{"formula": "BiCl3 adsorbed on the bare (111) facet of Cu", "case": "molecular adsorption, coverage 1.14 nm⁻²", "xc": "r²SCAN+rVV10", "remark": "at best metastable, as a reacted form is lower in r2SCAN+rVV10", "total Bader charge summed over the adsorbate atoms, net of nuclear charge [e]": -0.42, "adsorption-induced work function change [eV]": -1.69}
{"formula": "imidazole adsorbed on amorphous HfO2 with 6.7 OH per nm²", "case": "coverage 0.84 per nm², intact", "xc": "r²SCAN+rVV10", "remark": "one small patch, and a learned potential made the glass", "total Bader charge summed over the adsorbate atoms, net of nuclear charge [e]": 0.05, "vacuum level shift upon adsorption [eV]": -0.32}